With r2SCAN+rVV10, we obtain for Cs2CaBr3Cl in Immm an energy offset between the first and second valence bands of 0.00 eV.
With r2SCAN+rVV10, we obtain for C8H14N6S2Zn in P-1 an energy offset between the first and second valence bands of 0.03 eV.
Calculations on TeF4 in P212121, no. 19 with r2SCAN+rVV10 yield an energy offset between the first and second valence bands of 0.00 eV.
Calculations on Tb5As2O10Cl in C2/m, no. 12 with r2SCAN meta-GGA yield an energy offset between the first and second valence bands of 0.38 eV.
With r2SCAN meta-GGA, we obtain for Rb2MgTe2O6 in R-3m, no. 166 an energy offset between the first and second valence bands of 0.03 eV.
With r2SCAN+rVV10, we obtain for the cesium cadmium rhodium bromide CsCdRhBr6 in P312, no. 149 an energy offset between the first and second valence bands of 0.00 eV.
With r2SCAN+rVV10, we obtain for C8H3B2Br4MnO3 in P-1, no. 2 an energy offset between the first and second valence bands of 0.00 eV.
Calculations on C6H17NO2P2 in P-1, no. 2 with r2SCAN+rVV10 yield an energy offset between the first and second valence bands of 0.04 eV.
Calculations on the rubidium beryllium rhodium fluoride RbBe2RhF8 in R-3m, no. 166 with r2SCAN meta-GGA yield an energy offset between the first and second valence bands of 0.01 eV.
Calculations on ordered Ba0.5Sr1.5PBr in Cm, no. 8 with r2SCAN+rVV10 yield an energy offset between the first and second valence bands of 0.01 eV.
With r2SCAN+rVV10, we obtain for ordered Sr3SbAs0.5P0.5 in P21/c, no. 14 an energy offset between the first and second valence bands of 0.02 eV.
With r2SCAN+rVV10, we obtain for C15H13BrO5S in P-1, no. 2 an energy offset between the first and second valence bands of 0.38 eV.
Calculations on AgBSe2 in I-42d, no. 122 with r2SCAN meta-GGA yield an energy offset between the first and second valence bands of 0.27 eV.
With r2SCAN meta-GGA, we obtain for PaAc3P2N8 in P-3m1, no. 164 an energy offset between the first and second valence bands of 0.00 eV.
Calculations on GaPTeS3 in P1 with r2SCAN+rVV10 yield an energy offset between the first and second valence bands of 0.84 eV.
Calculations on the tantalum niobium oxide TaNbO5 in Pnma, no. 62 with r2SCAN meta-GGA yield an energy offset between the first and second valence bands of 0.00 eV.